Computed values

clean Mo(110), Mo(CO)6 adsorbed on a full inhibitor layer of isopropanol (bound by iPrOH → C3H7O* + ½ H2; 3.9 per nm²), 1.54 nm² cell by r2SCAN+rVV10 (remark: not checked against measurements) → adsorption energy for molecular (undissociated) adsorption, negative if favourable -0.36 eV
the aqueous cleavage of the Ge-F bond of Ge(OH)3-F by H2O2 (keeping its O-O bond), 3 further explicit waters, etchant at 1 mol/L, associative path by LC-ωPBE-D3(BJ)/SMD//B3LYP-D4 (remark: this method missed its lab check) → Gibbs free energy of the reactant complex relative to the separated reactants at 25 °C 20.9 kJ/mol, first transition-state free energy referenced to the reactants at infinite separation (germanium–oxygen bond formation, 25 °C) 38.4 kJ/mol, ΔG of the first intermediate (adduct) vs. separated reactants at 25 °C 28.9 kJ/mol, Gibbs free energy of the second intermediate (adduct) relative to the separated reactants at 25 °C 30.8 kJ/mol, Gibbs free energy at 25 °C of the 3rd activated complex (Ge-F bond scission plus 2 hydrogen transfers) minus that of the isolated reactants 55.1 kJ/mol, G(product complex) − G(separated reactants) at 25 °C 39.6 kJ/mol
bare AlN(10-10), band of the antisymmetric deformation of CH3 bonded to N (the higher in wavenumber of 2 such; 2 modes per cell) at the reacting site after the step SiMe3(NMe2) → SiMe3* + NMe2*, 0.9 nm² cell by r2SCAN+rVV10 (remark: not checked against measurements; the product may have lower forms) → IIR per cell (E ⊥ surface) 3.0 km/mol
Gd/Nb co-substituted Pca2₁ Hf0.5Zr0.5O2 (Gd on 12.5% of cation sites, Nb on 12.5% of cation sites), stress-free, one quasi-random Hf12Zr12Gd4Nb4O64 cell by LDA (remark: not checked against measurements) → direction-averaged optical permittivity 5.50
Ga dangling bond back-bonded to three N atoms near the Al2SiO5/GaN(0001) interface, 0.8 Å into the GaN from interface 1, the Ga face, (0001), of GaN against Al2SiO5 by r²SCAN (remark: one site in one model; the same calculation in HSE06 failed its lab check on Si and SiC) → spacing of the (q/q−1) and (q+1/q) charge transition levels, U_eff = ε(q/q−1) − ε(q+1/q), at q = 0 0.67 eV
NH3 on clean Cu(100), coverage 0.99 per nm², intact by rev-vdW-DF2 (remark: the same calculation in r2SCAN+rVV10 missed its lab check) → electronic adsorption energy ΔE_ads, exothermic negative -0.76 eV
gaseous AsH2(SiH3), name: (silyl)arsine by binary-encounter-Bethe (BEB) theory on Hartree-Fock orbitals with an ωB97M-V threshold (remark: not checked against measurements) → σ_ion (total, electron impact, 70 eV) 9.15 Å², σ_ion (total, electron impact, 100 eV) 8.42 Å², σ_ion (total, electron impact, 200 eV) 6.14 Å², σ_ion (total, electron impact, 500 eV) 3.37 Å², σ_ion (total, electron impact, 1000 eV) 1.99 Å²
NiSi (Pnma), randomly placed interstitial N atoms, 12.0 per 100 lattice sites by r2SCAN on PBEsol geometries (remark: a cell changed shape, which a film might not allow) → approximate relative contribution of nickel to the PDOS at EF 80 %, approximate relative contribution of silicon to the PDOS at EF 15 %, approximate relative contribution of nitrogen to the PDOS at EF 5 %
diamond cubic Si (No. 227), hydrogen interstitial (H_i), charge +1, D3d symmetry, atom: the defect's H, with 2 Si as neighbours by r²SCAN → highest single-atom vibrational wavenumber with all other atoms frozen 2106 cm⁻¹, second-highest vibrational wavenumber from the single-atom partial Hessian (all other atoms frozen) 302 cm⁻¹, ν̃_E (softest axis, all other atoms fixed) 299 cm⁻¹
bare W(110), reaction AlEt3 → AlEt2* + Et* (AlEt3 = triethylaluminium) at a full inhibitor layer of (dimethylamino)trimethylsilane (bound by SiMe3(NMe2) → SiC5H14N* + ½ H2; 2.0 per nm²), less one molecule per cell,, 1.48 nm² cell, gas at 10 Pa by transition-state theory on r2SCAN+rVV10 (remark: not checked against measurements; the product can fall back, so it assumes a further step that takes 1 s; with estimated vibrations) → base-10 logarithm of the per-site net rate in s⁻¹ at 150 °C, assuming no competing reactions 0.1, base-10 logarithm of the per-site net rate in s⁻¹ at 250 °C, assuming no competing reactions 0.2, base-10 logarithm of the per-site net rate in s⁻¹ at 350 °C, assuming no competing reactions 0.3
free pair of neutral barium and osmium atoms, lowest electronic state found, relative to the separate atoms by scalar-relativistic PBE0 (remark: not checked against measurements) → pair potential V(r) at r = 0.9 Å 519.7 eV, pair potential V(r) at r = 1 Å 324.9 eV, pair potential V(r) at r = 1.1 Å 203.2 eV
proton dissociation step [Co(NH3)3(H2O)3]^3+ <=> [Co(NH3)3(OH)(H2O)2]^2+ + H^+ in water by PBE0-D3(BJ)/SMD//B3LYP-D4 with no outer waters and a literature proton hydration energy (remark: the same calculation in ωB97M-V/SMD missed its lab check; the method's mean absolute error on like measurements is 4.1 log units; a species may have a lower form) → acid dissociation exponent at 25 °C 1.0
monoclinic ZrO2, zirconium vacancy defect (v_Zr), net spin 1 μB at charge -3 and 0 μB at charge -4 by HSE06 (remark: one charge is never the lowest (negative U); the carrier changes its orbital on the way; the host also self-traps holes; such barriers missed their lab check, and real ones can be far lower) → activation barrier for capture of a hole at charge -4, Marcus model 0.01 eV
gaseous Al2(OtBu)6, from the crystal with space group P-1, 1 formula unit per primitive cell, hypothetical packing copied from the In analogue, an ordered model of a disordered crystal by rev-vdW-DF2 → molecular dipole moment 0.00 D, lowest harmonic frequency 19 cm⁻¹, mean r(Al–O) 1.777 Å
CHCC adsorbed on Ni(111) by rev-vdW-DF2 (remark: this method missed its lab check) → formation energy with CH4(g) and H2(g) as reference states 4.36 eV
bare, distorted (100) surface of cubic TaN, surface Ta atom (bonded to 5 N, and to In of the adsorbate; 0.6 Å below the adsorbate-free surface's top heavy atom) beside reacted InMe3 (split into CH3In (on Ta) and 2 × CH3 (on Ta)), coverage 0.65 per nm² by RPBE ΔSCF on r2SCAN+rVV10 geometries (remark: its lab check passed, but had no case like this; the thin slab distorts; the surface is metastable, as it has a lower form; the slab is probably too thin, so it may be 0.4 eV off; its calibration, in a metal, may not carry over; other products may be lower) → Fermi-referenced Ta 4f7/2 XPS binding energy calibrated to a single measured peak 23.63 eV
a-TiO2, reaction Ti-O + H2O → Ti-OH + H-O of one molecule with one Ti-O bond, at one 1.77 Å bond picked as typical, with the attacked Ti bonded to 6 O, and the leaving O to 2 Ti at an angle of 155° to the bond by r2SCAN+rVV10 (remark: barely checked against measurements; a learned potential made the glass; other bonds change too; probably about 0.2 eV too low, to judge by coupled cluster on molecules; the search is unsure in glasses with a metal; the attacked bond doesn't fully break) → TS energy (relative to the isolated molecule and bare glass) 0.98 eV
ligand-exchange equilibrium [WO2F3(H2O)]⁻ + HF ⇌ [WOF4(OH)]⁻ + H2O in water by r2SCAN-D4/SMD//B3LYP-D4 with no outer waters (remark: not checked against measurements, and ωB97M-V/SMD's mean absolute error on binding constants is 8.1 log units) → decadic logarithm of Keq at 25 °C 4.1
α-quartz SiO2 (No. 154), gallium–nitrogen complex (Ga_Si–N_O), charge -1, spin 1/2, about C1 symmetry by HSE06 → total spin population on the Ga atoms 0.00 electrons, total spin population on the N atoms 0.91 electrons, total spin population on the O atoms 0.07 electrons, total spin population on the Si atoms 0.02 electrons
amorphous In2O3, In atom (with a share of the trapped electrons; neighbours O at 2.07, 2.08 and 2.16 Å; nearest metal In at 3.05 Å; 1.76 Å from the defect) at an O vacancy (charge 0; the missing O was bonded to 4 In; nearest metals In at 1.8 Å, In at 2.2 Å, In at 2.9 Å, In at 3.0 Å and In at 3.1 Å) by r²SCAN (remark: such values missed their lab check, which had only other elements; a learned potential made the glass; it may ionize in a larger cell; includes a lasting rearrangement of the glass) → ¹¹⁵In quadrupole coupling C_Q (eQV_zz/h) 209 MHz, quadrupolar asymmetry 0.29
COH adsorbed on Rh(211) by rev-vdW-DF2 → closest C(ads)–Rh(surf) contact 1.98 Å, C–O bond distance in the adsorbate 1.34 Å, O–H bond distance in the adsorbate 0.98 Å
clean Ru(0001), reaction TiCl4 → TiCl4* (between the inhibitors) at a full inhibitor layer of butanethiol (bound by BuSH → C4H9S* + ½ H2; 5.7 per nm²), less one molecule per cell,, 1.57 nm² cell by rev-vdW-DF2//r2SCAN+rVV10 (remark: not checked against measurements; the inhibitors move aside, over an unknown barrier) → energy change of reaction from isolated reactants to adsorbed products -1.70 eV
wurtzite GaN with 33.3% In on the cation sublattice, (0001) film at +1% biaxial strain, one quasi-random Ga32In16N48 cell, lowest unconstrained path found for polarization reversal in 48 formula units by LDA (remark: not checked against measurements) → polarization switching barrier 104.7 meV per formula unit
zinc-blende BAs, nitrogen-for-arsenic substitution (N_As), neutral, 1e20 defects/cm³ by PBEsol (partly with r2SCAN force constants) + T-matrix and Boltzmann transport (remark: the same calculation in r2SCAN missed its lab check) → thermal conductivity (lattice part, 200 K) 299 W m-1 K-1, thermal conductivity (lattice part, 400 K) 176 W m-1 K-1, thermal conductivity (lattice part, 600 K) 134 W m-1 K-1